* α-cadmium sulphate (Pmn21), (100) surface plane, 9.9 Å thick: HSE06@PBE EA 4.39 eV
* rhombohedral Mg2Zn3S5 (R3m), (11-20) surface plane, 5.8 Å thick: PBEsol EA 3.29 eV
* rhombohedral Cd2AsPSe6 (R3), sheet, N = 4 layers: rVV10 (remark: doubtful) EA 5.19 eV
* cubic Cs3CoF6 (Fm-3m), (110) surface plane, 10.2 Å thick: r2SCAN (remark: not the ground state; doubtful: the run may have ended in a false, metastable or unconverged electronic or spin state) EA 4.40 eV
* yttrium orthoaluminate, (11-20) film, about 8 Å thick, orientation given in the ordered crystal's axes, with selenium in place of the outermost oxygen: HSE06@PBE EA 3.83 eV
* Al5NP4 (Imm2), (100) surface, 7.5 Å film: PBE EA 4.14 eV
* α-stannous oxide, sheet, N = 3 layers: PBE+D3(BJ) EA 3.78 eV; vs observed: SnO (P4/nmm): electron affinity 3.8 eV (printed film about 4 nm thick, UPS)
* rhombohedral ZnSnAsSb (R3m), (11-20) surface plane, 10.6 Å thick: BLYP EA 4.18 eV
* cubic cadmium(II) oxide (F-43m), (110) surface plane, 10.8 Å thick: HSE06 EA 5.12 eV
* rhombohedral WSSe (R3m), sheet, 1 layer thick: PBE+D3(BJ) (remark: doubtful) EA 3.22 eV
* monoclinic arsenic selenide (C2/m), sheet, N = 2 layers: r2SCAN+rVV10 EA 4.42 eV
* ZnSnI2Br4, sheet: HSE06@PBE EA 4.78 eV
* rhombohedral Cd5S4Se (R3m), (11-20) surface plane, 6.3 Å thick: PBE EA 4.17 eV
* monoclinic antimony(III) phosphate (P21/m), sheet, N = 2 layers: r2SCAN+rVV10 EA 2.09 eV
* argutite (germania), (100) surface plane, 11.1 Å thick: PBE+D3(BJ) EA 6.21 eV
* cubic diamond (carbon), (111) surface plane, 12.3 Å layer with hydrogen surface passivation: PBEsol EA 0.80 eV
* corundum-type gallium(III) oxide, (0001) surface plane, 11.2 Å thick: PBEsol EA 4.08 eV; vs observed: Ga2O3 (C2/m): electron affinity 4 eV (approximate)
* SnGe4 (C2/m), (100) surface, 12.1 Å film, hydrogen-capped: r2SCAN EA 3.99 eV
* Ge2N2O, (110) film, about 9 Å thick, with P for the outermost N: PBE EA 4.98 eV
* GeTiO3, substitutional Sb impurity at the Ge site (Sb(Ge)) in a sheet, Sb doping level: 25%: PBEsol (remark: doubtful) EA 3.41 eV
* trigonal SnGe4Si (P3m1), (11-20) surface plane, 4.1 Å layer with hydrogen surface passivation: PBE EA 3.25 eV
* trigonal Pb3S2Se (P-3m1), (11-20) surface plane, 4.2 Å thick: HSE06 EA 2.89 eV
* Pb4SeS3, sheet: LDA EA 3.32 eV
* trigonal Sc2Ge2S5 (P-3m1), sheet, N = 2 layers: LDA EA 5.37 eV